Zn$_{5}$MgGeO$_{8}$ (Immm) / PBE0 / calculated band gap 4.08 eV
CoPTe (Pca2$_{1}$), (010) facet, 5.8 Å slab / LAK / calculated band gap 0.88 eV
PdAuNiSn2 (P3m1) / HSE06 / calculated band gap 0.00 eV
Mo-Ni-Au compound MoNiAu$_{2}$ (P4mm), (110) facet, 5.8 Å slab / GGA-PBEsol / calculated band gap 0.00 eV
Ti4InGeN2 (P-6m2), (11-20) surface, 4.5 Å film / GGA-PBEsol / calculated band gap 0.00 eV
Mo$_{4}$VGeSi$_{2}$ (I4/mcm), (101) facet, 6.5 Å slab / PBEsol+DMFT / calculated band gap 0.00 eV
KInSbH (R3m), (11-20) surface, 6.8 Å film / HSE06 / calculated band gap 1.06 eV
Ru-Ir-Co compound Ru$_{4}$Ir$_{4}$Co, thin film exposing the (100) face, around 8 Å in thickness, indices relative to the ordered structure's axes, outermost Ir exchanged for Rh / r²SCAN / calculated band gap 0.00 eV
InLiSi$_{2}$O$_{6}$ clinopyroxene, (001) facet, 5.1 Å slab / r²SCAN / calculated band gap 1.89 eV
fluorite-type radium difluoride, (110) facet, 4.5 Å slab / HSE06 / calculated band gap 7.04 eV
Sb2S3 (P21/c), sheet, 1 layer / HISS / calculated band gap 3.22 eV; vs lab value: bulk Sb2S3 (orthorhombic, Pnma): band gap = 1.72 eV (298 K, direct)
La-Y-Pt-Cu compound La$_{3}$YPtCu$_{3}$ (Pmm2) / GGA-PBEsol / calculated band gap 0.00 eV
neptunium sulfide NpS$_{2}$ (P4/nmm), (001) facet, 22.4 Å slab / LDA / calculated band gap 0.00 eV
Sn$_{3}$TaS$_{6}$Se$_{2}$ (Pm), atomically thin sheet, thickness 1 layer / r2SCAN-L / calculated band gap 0.00 eV
palladium platinum germanide Pd$_{2}$PtGe$_{2}$ (Cmc2$_{1}$), (100) facet, 7.6 Å slab / HSE06 / calculated band gap 0.00 eV
Zr-Cu-Ga compound ZrCuGa (P$\bar{6}$m2), (11$\bar{2}$0) facet, 10.4 Å slab / HSE06 / calculated band gap 0.00 eV